* TaAl3 (space group I4/mmm), D022 structure, in biaxial tension in (100), equal strains in the plane, free along its normal: DFT-r2SCAN (remark: past the first instability in r2SCAN) out-of-plane strain at 9% biaxial strain -6.4 %, out-of-plane strain at 10% biaxial strain -7.5 %, out-of-plane strain at 11% biaxial strain -9.0 %, out-of-plane strain at 12% biaxial strain -11.7 %
* AlAs (space group F-43m), in biaxial tension in (111), equal strains in the plane, free along its normal: DFT-r2SCAN out-of-plane strain at 12% biaxial strain -4.5 %, out-of-plane strain at 14% biaxial strain -5.1 %, out-of-plane strain at 16% biaxial strain -5.6 %, out-of-plane strain at 18% biaxial strain -6.1 %, out-of-plane strain at 20% biaxial strain -6.6 %, out-of-plane strain at 22% biaxial strain -7.1 %
* orthorhombic Ni2Si (space group Pnma), Co2Si-type, b < a < c, (010)[100] shear, all other stress components relaxed: DFT-r2SCAN strain perpendicular to the slip plane at a shear strain of 1.4% 0.0 %, strain perpendicular to the slip plane at a shear strain of 3.5% 0.2 %, strain perpendicular to the slip plane at a shear strain of 7% 0.8 %, strain perpendicular to the slip plane at a shear strain of 10.5% 1.7 %, strain perpendicular to the slip plane at a shear strain of 11.4% 2.0 %, strain perpendicular to the slip plane at a shear strain of 12.2% 2.2 %
* InAs (space group F-43m), in shear on (111) along [-1-12], other stresses relaxed: DFT-r2SCAN strain perpendicular to the slip plane at a shear strain of 21% 1.2 %, strain perpendicular to the slip plane at a shear strain of 24.5% 1.7 %, strain perpendicular to the slip plane at a shear strain of 28% 2.1 %, strain perpendicular to the slip plane at a shear strain of 31.5% 2.4 %, strain perpendicular to the slip plane at a shear strain of 35% 2.6 %, strain perpendicular to the slip plane at a shear strain of 38.5% 2.6 %
* tetragonal Mo5Si3 (space group I4/mcm), W5Si3-type crystal, [001] shear loading on (110), cell otherwise free to relax: DFT-r2SCAN strain perpendicular to the slip plane at a shear strain of 1.4% 0.0 %, strain perpendicular to the slip plane at a shear strain of 3.5% 0.1 %, strain perpendicular to the slip plane at a shear strain of 7% 0.3 %, strain perpendicular to the slip plane at a shear strain of 10.5% 0.6 %, strain perpendicular to the slip plane at a shear strain of 14% 1.0 %, strain perpendicular to the slip plane at a shear strain of 17.5% 1.6 %
* cubic ZrC (space group Fm-3m), sheared along [110] on (001), cell otherwise free to relax: DFT-r2SCAN strain perpendicular to the slip plane at a shear strain of 21% 1.6 %, strain perpendicular to the slip plane at a shear strain of 24.5% 2.5 %, strain perpendicular to the slip plane at a shear strain of 28% 3.5 %, strain perpendicular to the slip plane at a shear strain of 31.5% 4.6 %
* tetragonal AlTi (space group P4/mmm), L1₀, (111)[11-2] shear, other stresses relaxed: DFT-r2SCAN (remark: run without spin, though a magnetic state lies lower at the highest stress; past the first instability in r2SCAN) strain perpendicular to the slip plane at a shear strain of 14% 0.8 %, strain perpendicular to the slip plane at a shear strain of 17.5% 1.1 %, strain perpendicular to the slip plane at a shear strain of 21% 1.3 %, strain perpendicular to the slip plane at a shear strain of 22.8% 1.4 %, strain perpendicular to the slip plane at a shear strain of 24.5% 1.4 %
* monoclinic Sn5Cu6 (space group C2/c), η′-phase structure, axes b < c < a, β = 98°, in shear on (110) along [-110], other stresses relaxed: DFT-r2SCAN strain perpendicular to the slip plane at a shear strain of 19.2% 2.2 %, strain perpendicular to the slip plane at a shear strain of 21% 2.8 %, strain perpendicular to the slip plane at a shear strain of 24.5% 5.4 %
* HfC (space group Fm-3m), in shear on (111) along [11-2], other stresses relaxed: DFT-r2SCAN (remark: past the first instability in r2SCAN) strain perpendicular to the slip plane at a shear strain of 42% 12.2 %, strain perpendicular to the slip plane at a shear strain of 45.5% 14.4 %, strain perpendicular to the slip plane at a shear strain of 49% 16.8 %
* GaN (space group P63mc), ordered alloy with Sc on 1 of 6 Ga sites, wurtzite structure, neutral Ga5ScN6 cell of symmetry P31m, in shear on (10-10) along [-12-10], other stresses relaxed: DFT-r2SCAN strain perpendicular to the slip plane at a shear strain of 1.4% 0.0 %, strain perpendicular to the slip plane at a shear strain of 3.5% 0.1 %, strain perpendicular to the slip plane at a shear strain of 7% 0.4 %, strain perpendicular to the slip plane at a shear strain of 10.5% 0.9 %, strain perpendicular to the slip plane at a shear strain of 14% 1.4 %, strain perpendicular to the slip plane at a shear strain of 17.5% 2.1 %
* cubic GaP (space group F-43m), sheared along [-1-12] on (111), cell otherwise free to relax: DFT-r2SCAN strain perpendicular to the slip plane at a shear strain of 1.4% 0.0 %, strain perpendicular to the slip plane at a shear strain of 3.5% 0.0 %, strain perpendicular to the slip plane at a shear strain of 7% 0.1 %, strain perpendicular to the slip plane at a shear strain of 10.5% 0.3 %, strain perpendicular to the slip plane at a shear strain of 14% 0.6 %, strain perpendicular to the slip plane at a shear strain of 17.5% 1.0 %
* hexagonal InP (space group P6_3mc), wurtzite, (0001)[2-1-10] shear, all other stress components relaxed: DFT-r2SCAN strain perpendicular to the slip plane at a shear strain of 1.4% 0.0 %, strain perpendicular to the slip plane at a shear strain of 3.5% 0.0 %, strain perpendicular to the slip plane at a shear strain of 7% 0.0 %, strain perpendicular to the slip plane at a shear strain of 10.5% 0.0 %, strain perpendicular to the slip plane at a shear strain of 14% 0.0 %, strain perpendicular to the slip plane at a shear strain of 17.5% 0.0 %
* hexagonal MoSi2 (space group P6_222), C40 crystal, shear plane (11-21), shear direction [1-100], cell otherwise free to relax: DFT-r2SCAN (remark: treated as a metal, though r2SCAN gives it a small gap) strain perpendicular to the slip plane at a shear strain of 21% 4.9 %, strain perpendicular to the slip plane at a shear strain of 22.8% 5.8 %, strain perpendicular to the slip plane at a shear strain of 24.5% 6.8 %